First-principles data

formula & symmetry & method & ħω_p [eV] & v$_F$,rms [×10⁵ m/s] & ρλ [×10⁻¹⁶ Ω m²] & lowest plasma frequency ω$_p$ [eV] & largest principal plasma frequency [eV] & product of bulk resistivity and mean free path (ρ$_{0λ}$) along the optimal axis [×10⁻¹⁶ Ω m²] \\
\hline
CoSc$_2$Sn$_6$ & Cmmm, orthorhombic & r2SCAN & 4.09 & 5.81 & 17.9 & 3.02 & 4.97 & 12.5 \\
ZnAs & P-1 & r2SCAN & 1.03 & 4.44 & 222 & 0.55 & 1.42 & 129 \\
Bi$_3$Pd$_2$Sr$_3$ & Cmcm, orthorhombic & r2SCAN+rVV10 & 2.42 & 4.45 & 39.8 & 1.92 & 3.03 & 27.4 \\
Fe2CoPt6 & Fmmm & r2SCAN & 6.49 & 7.13 & 9.43 & 5.40 & 6.98 & 7.96 \\
Ta3FeB7 & Cmcm & r2SCAN & 3.60 & 4.49 & 18.9 & 3.23 & 4.13 & 15.6 \\
Hf3NbC2N2 & R-3m & r2SCAN & 6.23 & 7.93 & 10.4 & 5.32 & 6.64 & 9.30 \\
Ga$_4$Rh$_2$Sc$_3$ & C2/m, monoclinic & r2SCAN & 3.82 & 4.39 & 15.9 & 3.56 & 4.11 & 14.8 \\
CoGe$_2$Rh$_4$ & R$\bar{3}$m, rhombohedral & r2SCAN & 3.97 & 5.26 & 17.4 & 2.29 & 4.58 & 13.4 \\